Calculated properties

ZrNbN2 [Pmma] | SCAN | electronic DOS in a window of about ±0.2 eV centered on the Fermi energy: 0.438 states/eV per atom